Computed values

At the r²SCAN level, BaZr2O5 (space group C2/m) shows a m$_{e}$* along b of 0.80 m₀, a conduction-band effective mass 21° off the bc-plane normal of 1.4 m₀ and an electron effective mass at 21° from the c axis of 2.5 m₀.
According to r²SCAN, NbAsO$_{4}$ (space group P$\bar{1}$, triclinic) has an electron effective mass at 19° from the a axis of 1.2 m₀, an electron effective mass at 15° from [110] of 1.5 m₀ and an effective mass of electrons at an angle of 4° to the normal of the ab plane of 12 m₀.
According to r²SCAN, CaBO$_{2}$(OH) (space group P2$_{1}$, monoclinic) has an electron effective mass m* parallel to the reciprocal axis a* of 0.45 m₀, a m$_{e}$* along b of 0.61 m₀ and an electron m* (∥ c) of 0.62 m₀.
According to r²SCAN+rVV10, Ba3ScSb3 (space group P21/c) has an electron effective mass at 14° from [101] of 1.5 m₀, a m$_{e}$* along b of 1.6 m₀ and an electron effective mass at 5° from [10$\bar{1}$] of 2.1 m₀.
At the r²SCAN+rVV10 level, cesium copper neptunium selenide (Cs$_{2}$Cu$_{2}$NpSe$_{4}$) (space group C2/m, monoclinic) shows a m$_{e}$* along b of 3.0 m₀ and a conduction-band effective mass 8° off the bc-plane normal of 17 m₀.
According to r²SCAN+rVV10, PuI2Cl (space group Immm) has a m$_{e}$* along b of 3.1 m₀ and a conduction-band effective mass along a of 7.0 m₀.
According to r²SCAN+rVV10, C$_{14}$H$_{18}$F$_{4}$I$_{2}$N$_{2}$S$_{2}$ (space group P$\bar{1}$, triclinic) has an electron effective mass along [1$\bar{1}$0] of 1.1 m₀ and an electron effective mass at 9° from [110] of 3.7 m₀.
At the r²SCAN+rVV10 level, AsPoBr (space group P3m1) shows an effective mass of electrons in the (001) plane of 0.18 m₀ and an electron m* (∥ c) of 0.13 m₀.
At the r²SCAN level, Al$_{4}$B$_{6}$O$_{15}$ (space group R3, rhombohedral) shows an effective mass of electrons in the (001) plane of 0.59 m₀ and an electron m* (∥ c) of 0.70 m₀.
According to r²SCAN+rVV10, lanthanum actinium indium selenide (LaAcIn$_{2}$Se$_{4}$) (space group P2/m, monoclinic) has an electron effective mass at 13° from the a axis of 0.67 m₀, a m$_{e}$* along b of 0.95 m₀ and an effective mass of electrons at an angle of 13° to the normal of the ab plane of 1.5 m₀.
At the r²SCAN+U+rVV10 level, cesium iron indium chloride (CsFeInCl$_{6}$) (space group C2, monoclinic) shows an electron effective mass at 2° from the a axis of 5.2 m₀, a m$_{e}$* along b of 15 m₀ and an effective mass of electrons at an angle of 2° to the normal of the ab plane of 39 m₀.
At the r²SCAN level, cesium potassium sodium hydride (CsKNaH$_{3}$) (space group P2$_{1}$/m, monoclinic) shows an electron effective mass at 4° from the c axis of 0.51 m₀, a m$_{e}$* along b of 0.63 m₀ and a conduction-band effective mass 4° off the bc-plane normal of 0.79 m₀.
At the r²SCAN level, La2SiO5 (space group P21/c) shows an electron effective mass at 13° from the a axis of 22 m₀, a m$_{e}$* along b of 24 m₀ and an effective mass of electrons at an angle of 13° to the normal of the ab plane of 28 m₀.
At the r²SCAN+U level, Ba2LaMoO6 (space group C2/m) shows a conduction-band effective mass 2° off the bc-plane normal of 0.77 m₀, an electron effective mass at 2° from the c axis of 1.5 m₀ and a m$_{e}$* along b of 1.5 m₀.
According to r²SCAN, Y6SeO12 (space group R-3) has an effective mass of electrons in the (001) plane of 0.97 m₀ and an electron m* (∥ c) of 1.6 m₀.
At the r²SCAN level, Ac$_{2}$HfN$_{2}$Se$_{2}$ (space group I4/mmm, tetragonal) shows an effective mass of electrons in the (001) plane of 0.25 m₀ and an electron m* (∥ c) of 2.2 m₀.
According to r²SCAN, Mn3Si2Se6 (space group P-31c) has an effective mass of electrons in the (001) plane of 0.73 m₀ and an electron m* (∥ c) of 7.0 m₀.
At the r²SCAN level, silver copper fluoride (Ag$_{2}$Cu$_{3}$F$_{8}$) (space group C2/m, monoclinic) shows a m$_{e}$* along b of 6.7 m₀ and an electron effective mass at 19° from [101] of 12 m₀.
According to r²SCAN+U, calcium nickel platinum oxide (CaNiPtO$_{4}$) (space group Imma, orthorhombic) has a m$_{e}$* along b of 0.84 m₀, a conduction-band effective mass along a of 1.4 m₀ and an electron m* (∥ c) of 3.5 m₀.
At the r²SCAN+rVV10 level, CuRb₂HCl₆ (space group I4/mmm) shows an effective mass of electrons in the (001) plane of 0.94 m₀.
According to r²SCAN+U, iron titanium oxide (Fe$_{4}$Ti$_{2}$O$_{9}$) (space group Cc, monoclinic) has a conduction-band effective mass along a of 7.0 m₀ and a m$_{e}$* along b of 25 m₀.
At the r²SCAN level, Sr2Cu(OH)6 (space group P21/c) shows a m$_{e}$* along b of 32 m₀.
At the r²SCAN level, strontium calcium zinc nitride (SrCaZnN$_{2}$) (space group I4mm, tetragonal) shows an effective mass of electrons in the (001) plane of 0.96 m₀ and an electron m* (∥ c) of 1.1 m₀.
According to r²SCAN, lithium yttrium indium sulfide (Li$_{2}$YInS$_{4}$) (space group P2/m, monoclinic) has an electron effective mass at 5° from the c axis of 0.29 m₀, a m$_{e}$* along b of 0.49 m₀ and a conduction-band effective mass 5° off the bc-plane normal of 1.7 m₀.
According to r²SCAN+rVV10, C$_{15}$H$_{17}$N$_{5}$O (space group P$\bar{1}$, triclinic) has an electron effective mass at 20° from [1$\bar{1}$0] of 3.1 m₀ and an electron effective mass at 18° from [110] of 5.3 m₀.
At the r²SCAN+rVV10 level, Hg$_{3}$HfS$_{2}$Cl$_{6}$ (space group P2$_{1}$/c, monoclinic) shows an electron effective mass at 8° from [10$\bar{1}$] of 0.73 m₀, a m$_{e}$* along b of 0.81 m₀ and an electron effective mass at 29° from [101] of 0.89 m₀.
According to r²SCAN+U, Li4CrVO6 (space group C2) has an electron effective mass at 6° from [101] of 6.7 m₀, an electron effective mass at 6° from [10$\bar{1}$] of 9.6 m₀ and a m$_{e}$* along b of 19 m₀.
According to r²SCAN+rVV10, CsBrF (space group I4/mmm, tetragonal) has an effective mass of electrons in the (001) plane of 3.4 m₀ and an electron m* (∥ c) of 1.2 m₀.
According to r²SCAN, MnNa₂H₉ (space group P6̄2m) has an effective mass of electrons in the (001) plane of 5.6 m₀ and an electron m* (∥ c) of 2.1 m₀.
At the r²SCAN level, RbPb$_{2}$P$_{5}$O$_{15}$ (space group Pc, monoclinic) shows an effective mass of electrons at an angle of 18° to the normal of the ab plane of 0.83 m₀, an electron effective mass at 18° from the a axis of 1.1 m₀ and a m$_{e}$* along b of 2.5 m₀.
At the r²SCAN+rVV10 level, C$_{9}$H$_{10}$BF$_{3}$N$_{3}$P (space group P2$_{1}$, monoclinic) shows a conduction-band effective mass along a of 1.4 m₀ and a m$_{e}$* along b of 16 m₀.
At the r²SCAN level, potassium rhenium fluoride (K$_{2}$ReF$_{7}$) (space group C2/c, monoclinic) shows a m$_{e}$* along b of 48 m₀.